SCAN+rVV10 gives Rb4KH5 (R-3m) (at the lattice parameters of Cs4KH5) a theoretical electronic band gap of 3.30 eV.

B3LYP predicts that HgCd3S3Se (R3m) has a theoretical electronic band gap of 1.31 eV.

HSE06 predicts that Ga2AlSbAs2 (Cm) has a theoretical electronic band gap of 1.37 eV.

DD-PBE0 predicts that MgCd3S3Te (Pmn21) has a theoretical electronic band gap of 2.58 eV.

r2SCAN predicts that In3AlSbP3 (Pmm2) has a theoretical electronic band gap of 0.89 eV.

HISS predicts that ZrAl2 (P6/mmm) has a theoretical electronic band gap of 0.00 eV. In the lab, ZrAl2 (P63/mmc) shows a band gap of 0 eV (a metal, no gap).

r2SCAN gives TiCuB (Cmcm) ((001)-plane biaxial strain: -2.25%) a theoretical electronic band gap of 0.00 eV.

r2SCAN0 gives Cd2Si2PSbAs2 (C2) a theoretical electronic band gap of 2.13 eV.

HSE06 gives In2Al2NAs3 (P3m1) a theoretical electronic band gap of 0.00 eV.

GW (G0W0 from HSE06) predicts that Ga2AlP2As (Imm2) has a theoretical electronic band gap of 2.29 eV.

vdW-DF3-opt1 gives Ru2AuAl3 (Cmmm) a theoretical electronic band gap of 0.00 eV.

DD-RSH-CAM predicts that CaHfO3 (Imma) has a theoretical electronic band gap of 6.95 eV.

BEEF-vdW gives In2AlAs2Bi (Imm2) a theoretical electronic band gap of 0.00 eV.

HLE17 predicts that Sr5MgO6 (C2/m) has a theoretical electronic band gap of 4.49 eV.

HISS gives Zr2CuH2 (I4/mmm) (at the lattice parameters of Zr2PdH2) (remark: doubtful: it relaxed to a cell whose proportions differ from the given one's by over 8%) a theoretical electronic band gap of 0.00 eV.

HSE06 gives Pd2Si (Fm-3m) a theoretical electronic band gap of 0.00 eV. In the lab, Pd2Si (P-62m) shows a band gap of 0 eV (a metal, no gap).

r2SCAN+rVV10 gives YPd6Zn (P4/mmm) a theoretical electronic band gap of 0.00 eV.

HSE06 predicts that NbZn3Pt4 (I4/mmm) has a theoretical electronic band gap of 0.00 eV.

DSH predicts that B3 BeS has a theoretical electronic band gap of 4.64 eV. As measured, BeS (F-43m) has a band gap of 5.5 eV.

PBEsol+SOC predicts that RbHS (P21/m) (+1.5% biaxial strain in the (010) plane, other dimensions held) has a theoretical electronic band gap of 2.92 eV.

PBEsol gives HgZn3Se2Te2 (P3m1) (+1.5% uniaxial strain parallel to [11-20]) a theoretical electronic band gap of 0.00 eV.

HSE06 predicts that Rh2PtCu3 (Amm2) has a theoretical electronic band gap of 0.00 eV.

TASK gives wurtzite CdSe ((11-20)-plane biaxial strain: -0.8%) a theoretical electronic band gap of 2.02 eV. As measured, unstrained CdSe (P63mc) has a band gap of 1.8 eV (295 K).

r2SCAN predicts that BaPdF6 (Fm-3m) has a theoretical electronic band gap of 2.61 eV.